First-principles data

With DFT-r2SCAN, we obtain for Cu1 O5 P1 Zr1 (#15) a Cu-site bond length averaged over the 3 nearest neighbours of 2.043 Å.